First-principles data

Calculations on Pd2CuAu (R3m) with r²SCAN yield an Au quadrupolar coupling constant C_Q (absolute value) of 42.3 MHz and a highest nuclear quadrupole resonance frequency of gold of 21.2 MHz.

Calculations on BiAuCu (P-3m1) with r2SCAN+rVV10 yield an Au quadrupolar coupling constant C_Q (absolute value) of 117 MHz and a highest nuclear quadrupole resonance frequency of gold of 58.4 MHz.

With r²SCAN, we obtain for OsCeSr2O6 (P21/c) an Os quadrupolar coupling constant C_Q (absolute value) of 473 MHz and a highest nuclear quadrupole resonance frequency of osmium of 249 MHz.

Calculations on AuNaK4P2 (P63/mmc) with r2SCAN+rVV10 yield an Au quadrupolar coupling constant C_Q (absolute value) of 805 MHz and a highest nuclear quadrupole resonance frequency of gold of 402 MHz.

Calculations on CdHgRb2Cl6 (I4/m) with r2SCAN+rVV10 yield a Hg quadrupolar coupling constant C_Q (absolute value) of 113 MHz and a highest nuclear quadrupole resonance frequency of mercury of 56.3 MHz.

With r²SCAN, we obtain for NbRuRhIr (Pmmm) a Ru quadrupolar coupling constant C_Q (absolute value) of 19.6 MHz, a highest nuclear quadrupole resonance frequency of ruthenium of 5.56 MHz, an electric field gradient V_zz at Ir of -3.74 ×10²¹ V/m² and an iridium electric field gradient (EFG) asymmetry parameter of 0.20.

With r²SCAN, we obtain for AuCu2Y3 (P4/mmm) an Au quadrupolar coupling constant C_Q (absolute value) of 93.7 MHz and a highest nuclear quadrupole resonance frequency of gold of 46.8 MHz.

With r²SCAN, we obtain for AuRuHf2 (P4/mmm) a Ru quadrupolar coupling constant C_Q (absolute value) of 11.0 MHz, a highest nuclear quadrupole resonance frequency of ruthenium of 3.31 MHz, an electric field gradient V_zz at Au of 0.26 ×10²¹ V/m², a gold electric field gradient (EFG) asymmetry parameter of 0.00, an Au quadrupolar coupling constant C_Q (absolute value) of 3.49 MHz and a highest nuclear quadrupole resonance frequency of gold of 1.74 MHz.

With r²SCAN, we obtain for Hg2MgRb3F9 (P-3m1) a Hg quadrupolar coupling constant C_Q (absolute value) of 6.46 MHz and a highest nuclear quadrupole resonance frequency of mercury of 3.23 MHz.

With r²SCAN, we obtain for BaOsP2O8 (C2/m) an Os quadrupolar coupling constant C_Q (absolute value) of 825 MHz and a highest nuclear quadrupole resonance frequency of osmium of 422 MHz.

With r²SCAN, we obtain for In7AuBa2 (P-4m2) an Au quadrupolar coupling constant C_Q (absolute value) of 122 MHz and a highest nuclear quadrupole resonance frequency of gold of 61.0 MHz.

Calculations on AlIr2La2 (Cmce) with r²SCAN yield an Ir quadrupolar coupling constant C_Q (absolute value) of 536 MHz and a highest nuclear quadrupole resonance frequency of iridium of 270 MHz.